{"formula": "ordered Cd₀.₅Zn₀.₅Se (11-20) surface", "sg": "#160", "case": "4.1 Å thick", "xc": "PBEsol", "mean nearest-neighbor separation [Å]": 2.420, "separation of the film's two opposite outermost atomic planes [Å]": 2.696, "shortest interatomic distance [Å]": 2.365}
{"formula": "anti-CdI2-type silver subfluoride", "case": "neutral V_{Ag}, 27-atom supercell", "xc": "PBEsol+D3(BJ)", "density of states within about 0.4 eV of the Fermi energy [states/eV per atom]": 0.117}
{"formula": "Sn2S2SeTe", "sg": "P3m1", "case": "neutral Te vacancy, 24-atom cell", "xc": "PBE+D3(BJ)", "density of states within about 0.4 eV of the Fermi energy [states/eV per atom]": 0.308}
{"formula": "In3ScAl2N6", "sg": "P31m", "case": "Sn substituting for In, 1 in 9", "xc": "MACE-MPA-0 (machine-learned potential)", "substitution energy E_sub [eV]": 0.16}
{"formula": "Hf₂GeSiO₈", "sg": "#82", "case": "neutral Oᵢ, 24-atom supercell", "xc": "HSE06@PBE", "computed max. energy gap near EF [eV]": 6.316, "computed HOMO-LUMO energy gap ΔEHL [eV]": 6.316}
{"formula": "HFeSe2", "sg": "Pnma", "case": "(100) surface, 11.9 Å film", "xc": "PBEsol", "remark": "doubtful", "density of states within about 0.2 eV of the Fermi energy [states/eV per atom]": 0.749}
{"formula": "TaVP₂", "sg": "#44", "xc": "MACE-MPA-0 (machine-learned potential)", "volume per atom [Å3/atom]": 14.4}
{"formula": "Sc3Ga2N5", "sg": "C2/m", "case": "(100) surface, 13.5 Å film", "xc": "PBEsol", "surface energy per unit area [J m⁻²]": 2.71}
{"formula": "ordered In₀.₄Ga₀.₆As (11-20) surface", "sg": "#160", "case": "6.3 Å thick", "xc": "PBE", "electron affinity (EA) [eV]": 4.52}
{"formula": "PbSnSe2", "sg": "R-3m", "case": "(11-20) surface, 8.7 Å film", "xc": "PBE", "electron affinity (EA) [eV]": 3.67}
{"formula": "rock-salt magnesium oxide", "case": "N_{O}, 1 out of 16", "xc": "PBEsol", "cell length a [Å]": 4.223, "average distance from the dopant site to its 6 nearest neighbors [Å]": 2.127, "volume change per atom [%]": 0.970}
{"formula": "ScGa", "sg": "#221", "xc": "PBE", "heat of formation [eV/atom]": -0.59}
{"formula": "AlPS₂Se₂", "sg": "#81", "case": "neutral V_{P}, 24-atom supercell", "xc": "PBEsol+D3", "remark": "doubtful", "M_tot per cell [μB]": 0.450, "largest atomic spin magnetic moment [μB]": 0.040}
{"formula": "Hf₂GeSiTe₂", "sg": "#115", "case": "neutral Ge_{Si}, 24-atom supercell, referenced to the pure elements", "xc": "MACE-MPA-0 (machine-learned potential)", "formation energy [eV]": 0.19}
{"formula": "B2 ScAg (110) surface", "case": "9.6 Å thick", "xc": "r2SCAN+rVV10", "work function φ [eV]": 3.80}
{"formula": "In2SeS", "sg": "R3m", "case": "Br substituting for S (site 2 of 2), 1 in 8", "xc": "PBE+D3(BJ)", "cell length a [Å]": 3.988, "unit-cell parameter c [Å]": 49.14, "average distance from the dopant site to its 3 nearest neighbors [Å]": 2.875, "volume change per atom [%]": 1.713}
{"formula": "Ge₂N₂O", "sg": "#36", "xc": "HSE03", "computed band-gap energy [eV]": 3.83}
{"formula": "TiGa3", "sg": "Pm-3m", "case": "neutral Ti vacancy, 32-atom cell", "xc": "PBEsol", "density of states within about 0.4 eV of the Fermi energy [states/eV per atom]": 0.452}
{"formula": "SnC₇", "sg": "#215", "case": "Sb_{Sn}, 1 out of 4", "xc": "PW91", "remark": "doubtful: it includes the strain energy of another functional's geometry", "substitution energy E_sub [eV]": 1.27}
{"formula": "anti-NiAs-type niobium nitride (10-10) surface", "case": "10.3 Å thick", "lab value": "NbN (phase not stated): work function = 3.92 eV", "xc": "PBE", "work function φ [eV]": 3.72}
{"formula": "MgCdZn₂S₄ (11-20) surface", "sg": "#156", "case": "3.9 Å thick", "xc": "revPBE", "electron affinity (EA) [eV]": 3.06}
{"formula": "B2 NiAl", "sg": "Pm-3m", "case": "(110) surface, 4.0 Å film", "lab value": "bulk NiAl (CsCl structure, Pm-3m): band gap = 0 eV (metallic, no gap)", "xc": "optB86b-vdW", "computed band-gap energy [eV]": 0.00}
{"formula": "zinc-blende gallium phosphide (110) surface", "sg": "#216", "case": "7.7 Å thick", "lab value": "bulk GaP (F-43m): smallest direct gap = 2.74 eV (approximate)", "xc": "GLLB-SC", "computed direct gap Eg,dir [eV]": 2.672}
{"formula": "zinc metatitanate (ZnTiO₃)", "sg": "#33", "xc": "r2SCAN", "remark": "without LO-TO splitting", "highest-frequency Γ mode without LO–TO splitting [cm^-1]": 777}